Simulation summary

Q: What does HSE03 give for ordered Ge0.9Sn0.05Si0.05 (space group Cm) (remark: doubtful: it includes the strain energy of another functional's geometry)?
A: The energy of mixing from Ge9Si and Ge9Sn in the R3m structure is -1.067 meV/atom.